C10H10N2O6 in P21/c
functional: r2SCAN+rVV10
electron effective mass m*: 17.00 m_e

Mo2RhIr5 in Amm2
functional: r2SCAN
ρλ along the worst axis: 10.5 ×10⁻¹⁶ Ω m²

Ag2BeSnTe4 (silver beryllium tin telluride) in I-42m, #121
functional: r2SCAN+rVV10
C11: 59.6 GPa
C12: 42.8 GPa
C13: 40.7 GPa
C33: 67.9 GPa
C44: 20.9 GPa
C66: 24.5 GPa

Sr4TiOsO8 (strontium titanium osmium oxide) in Cmmm, #65
functional: r2SCAN
calculated band gap Eg of the nonmetallic spin channel: 1.69 eV

BiNi9TeS8 in P4/mmm
functional: r2SCAN
net magnetization: 0.0 μB per atom

Yb(HF)(BF4)2F in P21/m
functional: r2SCAN
local magnetic moment on Yb: 0.98 μ_B

ZrGaAl2 intermetallic in I4/mmm, #139
functional: r2SCAN
cell volume per atom: 17 Å^3/atom

La4CuMn3O12 (lanthanum copper manganese oxide) in P-1, #2
functional: r2SCAN+U
ρλ along the worst axis: 344 ×10⁻¹⁶ Ω m²
spin polarization of the current: 100 %